DFT results

Calculations on AlOF [Pmn21] with r²SCAN+D4 yield a density of 3.70 g/cm³ and an energy above competing phases of 92 meV/atom.
Calculations on Ru2FeSn [Fm-3m] with r²SCAN+rVV10 yield a density of 10.68 g/cm³, an energy above competing phases of -44 meV/atom, a cohesive energy of 5.57 eV/atom and a states at Fermi level of 0.46 per eV per atom.
With PBEsol, we obtain for Mg13TlPb5 [P3m1] a density of 5.27 g/cm³ and a states at Fermi level of 0.22 per eV per atom.
With r²SCAN+rVV10, we obtain for PtAuSe3 [P2/m] a density of 8.23 g/cm³, an energy above competing phases of 43 meV/atom and a cohesive energy of 3.87 eV/atom.
With r2SCAN, we obtain for K4(B3H8)2(B12H12) [C2/m] a density of 1.17 g/cm³, an energy above competing phases of 40 meV/atom and a cohesive energy of 3.93 eV/atom.
Calculations on La4B7C9 [Imm2] with PBE yield a density of 5.33 g/cm³, an energy above competing phases of 39 meV/atom, a cohesive energy of 6.93 eV/atom and a states at Fermi level of 0.22 per eV per atom.
Calculations on La2Ir2Pt2P3 [I-4m2] with r2SCAN yield a density of 11.54 g/cm³, an energy above competing phases of -52 meV/atom, a cohesive energy of 6.10 eV/atom and a states at Fermi level of 0.43 per eV per atom.
With PBE, we obtain for γ-ZrH [P42/mmc] a density of 5.84 g/cm³, an energy above competing phases of -1 meV/atom, a cohesive energy of 4.66 eV/atom and a states at Fermi level of 0.52 per eV per atom.
With r²SCAN+rVV10, we obtain for KBaAu2Sb2 [P-3m1] a density of 7.25 g/cm³, an energy above competing phases of 9 meV/atom, a cohesive energy of 3.47 eV/atom and a states at Fermi level of 0.24 per eV per atom.
With r2SCAN, we obtain for TiV2H4 [I4/mmm] a density of 4.86 g/cm³, an energy above competing phases of 23 meV/atom, a cohesive energy of 3.68 eV/atom and a states at Fermi level of 0.22 per eV per atom.
With r²SCAN+U, we obtain for Mn3O4 (manganese(II,III) oxide) [Cmmm] a density of 4.65 g/cm³ and an energy above competing phases of 111 meV/atom. As measured, Mn3O4 (hausmannite, I41/amd) has a density of 4.8 g/cm³.
With r2SCAN, we obtain for CsCuO2 [Cmcm] a density of 4.33 g/cm³, an energy above competing phases of -82 meV/atom and a cohesive energy of 3.71 eV/atom.
Calculations on LiTbTe2 [P3m1] with PBE yield a density of 5.49 g/cm³ and an energy above competing phases of 10 meV/atom.
Calculations on Ti3Pt3CuSb2 [P3m1] with r2SCAN yield a density of 10.01 g/cm³, a cohesive energy of 5.15 eV/atom and a states at Fermi level of 0.201 per eV per atom.
With r²SCAN+rVV10, we obtain for CuPt-ordered InAs0.5P0.5 [R3m] a density of 5.20 g/cm³, an energy above competing phases of 6 meV/atom and a cohesive energy of 3.33 eV/atom.
With r²SCAN+rVV10, we obtain for In2Te3 (indium(III) telluride) [C2/m] a density of 5.57 g/cm³, an energy above competing phases of 44 meV/atom and a cohesive energy of 2.94 eV/atom. Experiment gives In2Te3 (F-43m) a cohesive energy of 2.72 eV per atom (heats of formation). Experiment gives In2Te3 (sphalerite, F-43m) a density of 5.8 g/cm³ (high-temperature form).